Within r2SCAN, La$_{2}$Cu$_{2}$Al in P4/mbm is found to have an avg. Bader vol. (La) of 23.5 Å³, an avg. Bader vol. (Cu) of 21.0 Å³ and an avg. Bader vol. (Al) of 27.0 Å³.
C$_{18}$H$_{12}$F$_{4}$I$_{2}$N$_{2}$ in P$\bar{1}$ was studied in r2SCAN+rVV10, where its avg. Bader vol. (C) equals 9.8 Å³, its avg. Bader vol. (H) equals 6.7 Å³, its avg. Bader vol. (N) equals 14.5 Å³, its avg. Bader vol. (I) equals 41.8 Å³ and its avg. Bader vol. (F) equals 15.7 Å³.
C$_{18}$H$_{17}$N$_{3}$O$_{2}$ in P$\bar{1}$ was studied in r2SCAN+rVV10, where its avg. Bader vol. (C) equals 10.2 Å³, its avg. Bader vol. (H) equals 6.5 Å³, its avg. Bader vol. (O) equals 16.3 Å³ and its avg. Bader vol. (N) equals 12.0 Å³.
Within r2SCAN, La$_{3}$Pd$_{8}$Cu in R3m is found to have an avg. Bader vol. (La) of 20.6 Å³, an avg. Bader vol. (Pd) of 18.9 Å³ and an avg. Bader vol. (Cu) of 17.3 Å³.
NaLi5At6 in C2/m was studied in r2SCAN+rVV10, where its avg. Bader vol. (Na) equals 9.9 Å³, its avg. Bader vol. (Li) equals 4.4 Å³ and its avg. Bader vol. (At) equals 55.4 Å³.
Within r2SCAN+rVV10, C$_{11}$H$_{15}$FN$_{2}$O$_{5}$ in C2 is found to have an avg. Bader vol. (C) of 7.3 Å³, an avg. Bader vol. (H) of 5.9 Å³, an avg. Bader vol. (O) of 15.7 Å³, an avg. Bader vol. (N) of 12.6 Å³ and an avg. Bader vol. (F) of 16.5 Å³.
Within r2SCAN, Hf$_{4}$AlSn in I422 is found to have an avg. Bader vol. (Hf) of 19.7 Å³, an avg. Bader vol. (Al) of 19.6 Å³ and an avg. Bader vol. (Sn) of 28.5 Å³.
LaYGa2 in Fm-3m was studied in r2SCAN, where its avg. Bader vol. (La) equals 23.9 Å³, its avg. Bader vol. (Y) equals 18.0 Å³ and its avg. Bader vol. (Ga) equals 28.6 Å³.
Within r2SCAN, LaYNiCu in Amm2 is found to have an avg. Bader vol. (La) of 24.4 Å³, an avg. Bader vol. (Y) of 18.1 Å³, an avg. Bader vol. (Ni) of 23.4 Å³ and an avg. Bader vol. (Cu) of 23.5 Å³.
Rb$_{2}$VF$_{5}$ in P4/mmm was studied in r2SCAN+U, where its avg. Bader vol. (Rb) equals 25.5 Å³, its avg. Bader vol. (V) equals 7.6 Å³ and its avg. Bader vol. (F) equals 15.7 Å³.
Within r2SCAN, Y4Ir3 in R-3m is found to have an avg. Bader vol. (Y) of 15.6 Å³ and an avg. Bader vol. (Ir) of 31.5 Å³.
Within r2SCAN+rVV10, La$_{2}$PS in R$\bar{3}$m is found to have an avg. Bader vol. (La) of 22.4 Å³, an avg. Bader vol. (P) of 31.6 Å³ and an avg. Bader vol. (S) of 29.4 Å³.
Ga$_{2}$SbP in I$\bar{4}$2d was studied in r2SCAN, where its avg. Bader vol. (Ga) equals 17.6 Å³, its avg. Bader vol. (Sb) equals 34.6 Å³ and its avg. Bader vol. (P) equals 26.8 Å³.
anhydrous potassium alum (KAl(SO$_{4}$)$_{2}$) in C2/m was studied in r2SCAN, where its avg. Bader vol. (K) equals 19.8 Å³, its avg. Bader vol. (Al) equals 3.2 Å³, its avg. Bader vol. (S) equals 3.4 Å³ and its avg. Bader vol. (O) equals 15.3 Å³.
Within r2SCAN, FeNi$_{2}$Rh$_{9}$ in P4/mmm is found to have an avg. Bader vol. (Fe) of 9.8 Å³, an avg. Bader vol. (Ni) of 10.3 Å³ and an avg. Bader vol. (Rh) of 14.3 Å³.
CaAg2IrF8 in P2/m was studied in r2SCAN, where its avg. Bader vol. (Ag) equals 18.6 Å³, its avg. Bader vol. (Ca) equals 12.2 Å³, its avg. Bader vol. (Ir) equals 12.7 Å³ and its avg. Bader vol. (F) equals 13.1 Å³.
Within r2SCAN, Sc$_{3}$PtN in Pnma is found to have an avg. Bader vol. (Sc) of 10.8 Å³, an avg. Bader vol. (Pt) of 35.6 Å³ and an avg. Bader vol. (N) of 14.2 Å³.
Li$_{2}$CoAgH$_{6}$ in P$\bar{3}$m1 was studied in r2SCAN, where its avg. Bader vol. (Li) equals 3.8 Å³, its avg. Bader vol. (Co) equals 11.0 Å³, its avg. Bader vol. (Ag) equals 27.4 Å³ and its avg. Bader vol. (H) equals 7.9 Å³.
Pd$_{6}$Cu$_{2}$Ga in Fmmm was studied in r2SCAN, where its avg. Bader vol. (Pd) equals 15.6 Å³, its avg. Bader vol. (Cu) equals 10.7 Å³ and its avg. Bader vol. (Ga) equals 10.9 Å³.
MnSn$_{3}$ in Cmce was studied in r2SCAN, where its avg. Bader vol. (Mn) equals 14.2 Å³ and its avg. Bader vol. (Sn) equals 27.4 Å³.
MnAu$_{3}$Al$_{2}$ in Cmmm was studied in r2SCAN, where its avg. Bader vol. (Mn) equals 11.4 Å³, its avg. Bader vol. (Au) equals 23.7 Å³ and its avg. Bader vol. (Al) equals 7.2 Å³.
Within r2SCAN+rVV10, C2H2O4 in Pbca is found to have an avg. Bader vol. (C) of 4.2 Å³, an avg. Bader vol. (H) of 1.4 Å³ and an avg. Bader vol. (O) of 15.2 Å³.
Within r2SCAN, YAgGa$_{3}$ in I4mm is found to have an avg. Bader vol. (Y) of 17.0 Å³, an avg. Bader vol. (Ag) of 22.9 Å³ and an avg. Bader vol. (Ga) of 18.7 Å³.
Within r2SCAN+rVV10, C$_{15}$H$_{9}$Br$_{3}$N$_{2}$O$_{2}$ in P1 is found to have an avg. Bader vol. (C) of 9.6 Å³, an avg. Bader vol. (H) of 5.7 Å³, an avg. Bader vol. (O) of 17.3 Å³, an avg. Bader vol. (N) of 12.4 Å³ and an avg. Bader vol. (Br) of 35.2 Å³.